Simulation summary

Q: What does optB88-vdW//rev-vdW-DF2 give for CO2 dissociation to CO + O on Ir(111) with 7.8 preadsorbed CO per nm² (supercell area of 1.03 nm²) (remark: not checked against measurements; the layer rearranges into a higher form than its reference, and a lower one may exist)?
A: The reaction energy relative to isolated adsorbed species, without coadsorbate interactions is 0.05 eV.